## Hg5SeTe4 [I-4], gold at the mercury position (next to 4 Te), sublattice concentration 1/15
PET-OMat-S (machine-learned potential) results
substitution energy E_sub: 0.36 eV